{"compound": "B/Gd co-substituted wurtzite AlN with cation-site fractions of 8.33% B and 8.33% Gd", "system": "σ = 0, Al40B4Gd4N48 SQS (one configuration), homogeneous P reversal, wurtzite → h-BN-like → inverted wurtzite", "method": "DFT (LDA)", "remark": "the same calculation in r2SCAN+rVV10 missed its lab check; real films switch at far lower fields", "Ec,int from the path's maximum slope, forward direction [MV/cm]": 28.2, "intrinsic Ec from the steepest slope of the path (backward) [MV/cm]": 30.9}
{"compound": "polar Pca2₁ Hf0.5Zr0.5O2 with cation-site fractions of 12.5% Al and 6.25% W", "system": "fully relaxed, one Hf13Zr13Al4W2O64 SQS, uniform shift-across (SA) switching path through Pbcm, O passing through the cation planes", "method": "r2SCAN+rVV10", "remark": "this method missed its lab check; real films switch at far lower fields", "Ec,int from the path's maximum slope, forward direction [MV/cm]": 15.6, "intrinsic Ec from the steepest slope of the path (backward) [MV/cm]": 15.5}